DFT results

compound & symmetry & case & functional & avg. 1NN radial relaxation around the defect (+ outward, − inward) [Å] & maximum host-atom displacement Δr$_{max}$ [Å] \\
\hline
Rb3LaCl6 & R-3 & neutral Rb vacancy (site 1 of 2), 30-atom cell & DFT-PBEsol & 0.269 & 1.909 \\
HfTi$_3$N & Pmn2$_1$ & v$_{\mathrm{Ti}}$[0] (13-fold site), simulation box of 30 atoms & DFT-r2SCAN & 0.114 & 0.170 \\
MgZnCo4S8 & F-43m & neutral S vacancy (next to 3 Co and 1 Mg), 28-atom cell & DFT-r2SCAN & -0.102 & 0.418 \\
TiTaNb$_2$Co$_{12}$ & R3m & Co$_{\mathrm{Nb}}$[0] (site 2 of 2), simulation box of 48 atoms & DFT-r2SCAN & -0.081 & 0.086 \\
Li6CuB4O10 & P1 & neutral O vacancy (site 9 of 10), 42-atom cell & DFT-PBEsol & -0.647 & 1.450 \\
MgCd$_2$Zn$_3$Te$_6$ & Pmm2 & Cd$_{\mathrm{Te}}$[0] (site 3 of 6), simulation box of 24 atoms & DFT-r2SCAN & 0.022 & 0.065 \\
Zr$_2$Sn$_2$S$_3$Se$_5$ & P3m1 & Sn$_{\mathrm{Se}}$[0] (site 5 of 5), simulation box of 36 atoms & r2SCAN+rVV10 & 0.102 & 0.102 \\
CdZn$_5$O$_6$ & C222 & v$_{\mathrm{O}}$[0] (next to 1 Cd and 3 Zn), simulation box of 24 atoms & DFT-r2SCAN & -0.142 & 0.495 \\
Rb3K2AgSb2 & R-3m & neutral Rb vacancy (next to 6 K, 2 Rb and 6 Sb), 32-atom cell & DFT-r2SCAN & -0.101 & 0.340 \\
Sn$_3$Ge$_5$Si$_4$ & Cm & v$_{\mathrm{Ge}}$[0] (site 3 of 5), simulation box of 36 atoms & DFT-r2SCAN & -0.492 & 2.075 \\
PuWC$_2$ & Pnma & v$_{\mathrm{Pu}}$[0], simulation box of 32 atoms & DFT-PBEsol & 0.051 & 0.075 \\
HfTi$_2$Zn$_3$ & P4/mmm & Zn$_{\mathrm{Ti}}$[0], simulation box of 24 atoms & DFT-r2SCAN & -0.046 & 0.087 \\